First-principles data

triclinic (O2)BiF6 [P-1] by r2SCAN+rVV10 shifted to the HSE06 gap => zero-frequency electronic refractive index 1.74, ε_inf 3.03, refractive index at 589 nm 1.83, long-wavelength refractive-index anisotropy 0.326, refractive-index anisotropy at 589 nm 0.438, Abbe value 9.5